{"compound": "S₃TeW₂", "space_group": "P2/m", "method": "r²SCAN+D3(BJ)-ATM+SOC", "mean atomic volume [Å³/atom]": 20}
{"compound": "hexagonal CNa₂O₃", "lab value": "CNa2O3 (α): formation enthalpy = -1130.7 kJ/mol (298 K)", "method": "HSE06 hybrid DFT", "formation enthalpy [eV atom⁻¹]": -1.8}